Within RPBE//r²SCAN+rVV10, the etch step *AlF + *O + HF(g) + HF(g) → *AlF-F + *O-H + HF(g), where F is shared with Al (HF splitting its H-F bond over AlF and O, with a second HF as the proton's relay) on fluorinated α-Al2O3(1-102) with 8.2 terminal and 8.2 bridging F per nm² (at a site with one Al that starts bonded to O at 1.83, O at 1.85, O at 1.88, O at 1.94, O at 2.00 and F at 1.93 Å, 1.22 nm² cell) (remark: not checked against measurements; a barrierless path may exist; a higher saddle may lie on the way; other bonds change too; the barrier may be largely the molecule's release from another site; the product isn't quite the equation's; the saddle covers only a later part of the step; the saddle covers only part of the step; the surface is metastable, as it has a lower form) is found to have a reverse barrier height measured from the adsorbed product state of 2.16 eV. Within LC-ωPBE, a Ge dangling bond back-bonded to three Ge atoms near the GeO2/Ge(001) interface (0.9 Å into the Ge from interface 1, total charge 0, reaction: Ge• + HF → Ge-F + H) (remark: one path at one site in one model; a route with other bond changes is lower; the climb out of an intermediate well exceeds this barrier; more than one step, with one saddle converged; not checked against measurements) is found to have a reverse barrier of 0.08 eV. The etch step (*Si)(*SiH)2SiBr + Br(g) → (*SiH)2SiBr2 + *Si• (Br• breaking the Si-Si back bond) on Si(110):H with one H per top Si (1.25 nm² surface cell) was studied in rev-vdW-DF2//r²SCAN+rVV10 (remark: r2SCAN+rVV10 missed its lab check on barriers; a barrierless path may exist; a lower path may exist; semilocal DFT tends to lower or remove radicals' barriers; the etchant has already bound at the start; the saddle covers only part of the step; the saddle may be that of another motion), where its reverse barrier equals 0.55 eV. The etch step *Zn + *SH + HF(g) + H2O(g) → *Zn-F + H2O(g) + H2S(g) (HF turning SH into H2S, with H2O as the proton's relay) on zinc-blende ZnS(110) with one H2S per top-layer Zn, one third dissociated into SH and H (1.22 nm² surface cell) was studied in HSE06-D3(BJ)//r²SCAN+rVV10 (remark: not checked against measurements; a lower path may exist; the product is barely a minimum; the reference surface relaxed to a lower form), where its E_a,rev (from the adsorbed products) equals 0.00 eV. oxygen vacancy near the HfO2/GaN(0001) interface (3.0 Å into the amorphous HfO2 from interface 1, the Ga face, (0001), of GaN against HfO2, total charge +1, reaction: H in the O vacancy → the vacancy + H on a nearby anion) was studied in DFT-r2SCAN (remark: one path at one site in one model; the products have a lower arrangement; not checked against measurements), where its reverse barrier equals 0.28 eV and its energy of reaction (final minus initial state) equals 2.72 eV. a Si dangling bond back-bonded to three Si atoms near the HfO2/Si(001) interface (0.7 Å into the Si from interface 2, the lower (001) face of Si against HfO2, total charge 0, reaction: Si-H → H in one of that atom's back bonds) was studied in HISS (remark: one path at one site in one model; the products have a lower arrangement; the same calculation in HSE06 missed its lab check), where its reverse barrier equals 0.09 eV and its energy of reaction (final minus initial state) equals 1.33 eV. The reaction O-AlEt2* + H2O → O-AlEt(OH)* + C2H6 (co-reactant's ligand exchange; following O-H* + AlEt3 → O-AlEt2* + C2H6; the grafted Al is bonded to one O and one OH of the surface) on hydroxylated hexagonal La2O3(0001) (10.0 OH nm⁻²) (1.20 nm² surface cell) was studied in RPBE//r²SCAN+rVV10 (remark: r2SCAN+rVV10 missed its lab check on barriers; a higher saddle may lie on the way; the barrier may be largely the molecule's release from another site; the saddle covers only a later part of the step; the saddle covers only part of the step), where its activation energy of the reverse reaction starting from the adsorbed products equals 2.40 eV. Within DFT-HSE06, a Si dangling bond (backed by three Si, a model of the Pb1 centre) near the interface of Si(001)/SiO2 interface (0.6 Å into the Si from interface 2, total charge 0, reaction: Si-H + H2S → Si-SH + H2) (remark: one path at one site in one model; not checked against measurements) is found to have a reverse barrier of 1.91 eV. Within r²SCAN+rVV10, the etch step (*C)Si(OH)3 + H2O(g) + H2O(g) → *CH + H2O(g) + Si(OH)4(g) (H2O breaking the last Si-C back bond, with a second H2O as the proton's relay; once the site has reacted with 2 H2O) on 4H-SiC(0001), with one H on each top Si atom (0.98 nm² cell) (remark: this method missed its lab check on barriers; may include the relief of strain in an etched pit; on the hexagonally stacked one of this polytype's two terraces; other bonds change too) is found to have a reverse barrier height measured from the adsorbed product state of 4.86 eV. Within DFT-r2SCAN, the dangling orbital on indium coordinated by two As and one O in the vicinity of the interface that HfO2 forms with the In-terminated (001) surface of InAs (0.3 Å into the InAs from interface 1, the upper cation-terminated (001) face of InAs against HfO2, total charge +1, reaction: In-H → bare In + H in a nearby bond) (remark: one path at one site in one model; the bonds that change differ from those named; not checked against measurements) is found to have a reverse barrier of 0.36 eV. Within DFT-HSE06, the oxygen monovacancy in the near-interface region of nitrogen-incorporated SiO2 on the 4H-SiC polar faces (0.6 Å into the amorphous SiO2 from interface 2, the C face, (000-1), of 4H-SiC against nitrided SiO2, total charge 0, reaction: Si-C + H2O → Si-OH + H-C) (remark: one path at one site in one model; an end point may not be fully relaxed; may include a change elsewhere in the stack; not checked against measurements) is found to have a reverse barrier of 2.02 eV. The reaction Mg(C5H5)2(g) + NH2* → NH(MgC5H5)* + C5H6(g) (exchange with a surface group; the two bonds swap partners) at a surface Ga atom on H-passivated Al0.25Ga0.75N(0001), except at the reaction site (θ(H) = 3/4, H adsorbed on a neighbouring Ga atom, in-plane cell area 1.04 nm²) was studied in RPBE//r²SCAN+rVV10 (remark: not checked against measurements; a higher saddle may lie on the way; one random arrangement of the alloy; the saddle covers only a later part of the step; the saddle covers only part of the step; the surface rearranged as it relaxed), where its activation energy of the reverse reaction starting from the adsorbed products equals 1.05 eV.